At the r2SCAN+U level, manganese gallium chromium oxide (Mn2GaCr3O8) [R-3m] shows an avg. Bader charge (Mn) of 1.50 e, an avg. Bader charge (Ga) of 1.98 e, an avg. Bader charge (Cr) of 1.85 e and an avg. Bader charge (O) of -1.32 e.

At the r2SCAN+rVV10 level, titanium telluride (Ti3Te4) [P63/m] shows a magnetization M of 0.1 μB/atom.

According to r2SCAN+rVV10, Fr2PtI6 [Fm-3m] has an EFG V_zz (Fr) of 0.00 ×10²¹ V/m², an EFG V_zz (Pt) of 0.00 ×10²¹ V/m², an EFG V_zz (I) of 82.6 ×10²¹ V/m², an asymmetry parameter η of the I EFG tensor of 0.00, an absolute value of eQV_zz/h at the iodine nucleus of 1375 MHz and a highest nuclear quadrupole resonance frequency of iodine of 412 MHz.

At the DFT (r2SCAN) level, the Cs-Pt-Sn compound CsPtSn2 [Cmcm] shows a lightness (L*) of 72, an a* coordinate in CIELAB color space of 2, a CIE b* of 12 and a metric chroma C*_ab of 12.